Calculated properties

Q: What does PBEsol on HSE06 geometries give for Cl at the C position adjacent to antisite Si on the C sublattice in 4H-SiC (P6_3mc) (4H polytype, charge +2, spin 1/2, on the hexagonal site of C and the quasi-cubic site of C, about Cs symmetry, nucleus: Si with 3 C at 1.84 Å, 1 Cl at 2.54 Å and 3 Si at 2.62 to 2.64 Å, with the most spin) (remark: the isotropic part lacks core polarization)?
A: The ²⁹Si isotropic hf coupling (Axx + Ayy + Azz)/3 is -113 MHz and the anisotropic ²⁹Si hyperfine constant b (A∥ = a + 2b) is -38.9 MHz.

Task: estimate the r2SCAN on HSE06 geometries result for substitutional Te adjacent to O in an interstitial position in diamond cubic Si (charge +1, spin 1/2, about Cs symmetry, nucleus: Si with 4 Si at 2.35 to 2.36 Å, 5.75 Å from the atom with the most spin, mean of 2 alike, the lower in isotropic coupling's size of 2 such) (remark: probably depends on the cell's size; the isotropic part lacks core polarization).
Answer: ²⁹Si isotropic hf coupling (Axx + Ayy + Azz)/3 -18.7 MHz and anisotropic ²⁹Si hyperfine constant b (A∥ = a + 2b) -0.58 MHz